DFT results

Within r2SCAN ΔSCF on r2SCAN+rVV10 geometries, a surface Hf atom (bonded to 6 O, and to S of the adsorbate; 1.3 Å below the adsorbate-free surface's top heavy atom) beside reacted EtSH (split into C2H5S (on Hf) and H (on O)) on bare monoclinic-phase HfO₂ (1̄11) substrate (coverage 0.76 per nm²) (remark: its lab check passed, but had no case like this; its calibration, in a metal, may not carry over; other products may be lower; less sure for a transition metal in a compound) is found to have a Hf 4f7/2 BE (vs. E_vac of the adsorbate-free surface, one-point calibration to experiment) of 21.38 eV.